Computed values

With rev-vdW-DF2, we obtain for the band of the Hf-O stretch of OH bonded to Hf and Zr (one mode per cell) at the reacting site after the step Zr-O-H* + HfCl4 → Zr-O-HfCl3* + HCl (earlier: ZrCl4 binds at O-H and loses Cl as HCl, then H2O replaces the grafted group's Cl with OH, releasing HCl (three times)) on OH-terminated α-cristobalite SiO$_{2}$(101) with 4.9 single Si-OH groups per nm² (simulation cell of 1.6 nm²) (remark: the product may have lower forms) a mean length of the stretching bonds of 2.181 Å.
Calculations on the strontium-strontium pair (Sr$_{Hf}$–Sr$_{Hf}$) in HfO$_{2}$ (No. 29) (lowest-energy configuration for each charge state) with HSE06 hybrid DFT (remark: the supercell may bias an open shell's anisotropy; not checked against measurements) yield a transition level above the valence band top at a hydrostatic volume change of -1.5% (-1/-2) of 1.188 eV, a transition level above the valence band top at a hydrostatic volume change of +1.5% (-1/-2) of 1.122 eV, a transition level above the valence band top at -2% biaxial strain in the (001) plane (-1/-2) of 1.221 eV, a transition level above the valence band top at +2% biaxial strain in the (001) plane (-1/-2) of 1.070 eV, a transition level above the valence band top at -1% strain under uniaxial stress along [100] (-1/-2) of 1.123 eV and a transition level above the valence band top at +1% strain under uniaxial stress along [100] (-1/-2) of 1.180 eV.